We ran DFT-r2SCAN on interstitially incorporated Ni in amorphous HfAl2O5 (electron chemical potential at midgap) (remark: not checked against measurements; a learned potential made the glass) and found that its most stable charge state is 2 e.
When interstitially incorporated K in amorphous HfAl2O5 (electron chemical potential at midgap) is calculated with DD-PBE0 on r²SCAN geometries (remark: not checked against measurements; a learned potential made the glass), the most stable charge state is 1 e.